## MnCo2Tl3 [P4/mmm]
MS-B86bl results
remark: doubtful: it includes the strain energy of another functional's geometry
E$_f$: 0.52 eV per atom

## Al$_4$Te$_3$S$_3$ [Cm]
r2SCAN results
E$_f$: -0.91 eV per atom

## Al2PbZrO6 [R3], R3 order with 23% unlike pairs
PBEsol results
E$_f$: -2.67 eV per atom

## C$_{28}$H$_{10}$F$_8$S$_4$ [P2$_1$/c]
rVV10 results
E$_f$: -0.32 eV per atom